At the BEEF-vdW level, La4SnPTe2 (P2/m) shows a volume of 33 Å³ per atom.
According to r²SCAN+rVV10, PtSnSe3 (C2/m) has a volume of 27 Å³ per atom.
At the LDA level, Y2Se3 (P-3m1) (+0.75% shear strain between [1-100] and [0001]) (remark: doubtful) shows an electron effective mass of 0.38 electron masses.
According to rVV10, V2Pt2S6TeSe (P1, triclinic) has a magnetic moment of 0.2 μB per atom.
According to PBEsol, Mo4GaSiC2 (P-6m2) has a density of states within about 0.2 eV of the Fermi level of 0.524 states/eV per atom.
At the rSCAN level, Y5Ga4 (C2/m, monoclinic) shows a density of states within about 0.2 eV of the Fermi level of 0.647 states/eV per atom.
At the r2SCAN level, Nd2CoO4 (I4/mmm) shows a density of states within about 0.2 eV of the Fermi level of 1.496 states/eV per atom, a spin polarisation near the Fermi level of 62.50 % and a largest spin moment on one atom of 2.671 μB.
According to r2SCAN, WRhNi2 (P4/mmm) (on the lattice of TaRhNi2) has a density of states within about 0.2 eV of the Fermi level of 0.866 states/eV per atom, a mean Fermi velocity of 2.730 10⁵ m/s, a spin polarisation near the Fermi level of 33.23 %, a shear modulus (Hill average) of 89.52 GPa, a Young's modulus (Hill average) of 239.4 GPa and an elastic constant C11 of 366.2 GPa.
At the EAM (force field) level, Ni2Cu (P-3m1, trigonal) shows a volume of 11 Å³ per atom.
At the LDA level, VTaMnGe (F-43m, cubic) (at the lattice parameters of VCrMnGe) shows a magnetic moment of 0.0 μB per atom.
According to r²SCAN+D3(BJ), AgPSe (Pnma) (+1.6% biaxial strain in the (001) plane) has a density of states within about 0.4 eV of the Fermi level of 0.135 states/eV per atom.
At the MACE-MPA-0 (machine-learned potential) level, Sb2RuFeO6 (Cm, monoclinic) (remark: doubtful: it relaxed to a cell whose proportions differ from the given one's by over 8%) shows a volume of 15 Å³ per atom.